Calculated properties

interstitial O atom at the commensurate interface between the Si-terminated (111) surfaces of NiSi2 and 3C-SiC, most favorable segregation site, 1 solute per 1.13 nm², supercell with 9:13 surface cells, rotation angle 13.9°, in-plane strains in SiC of 2.9% and 2.9% by r2SCAN (remark: an idealized interface, with no sites tried inside the SiC) → shortest O-Si distance from the solute 1.67 Å, shortest O-Ni distance from the solute 1.99 Å, Bader charge of the O solute -1.65 e, Hirshfeld magnetic moment of the O solute 0.00 μB, Voronoi volume of the O solute 12.1 Å³
O sitting interstitially at the (131) twin boundary in TiSi2 (C54 structure), most stable site, one solute atom per 0.73 nm², with a the shortest axis and c the longest by r2SCAN → shortest O-Si distance from the solute 1.77 Å, shortest O-Ti distance from the solute 2.05 Å, Bader charge of the O solute -1.69 e, Voronoi volume of the O solute 9.5 Å³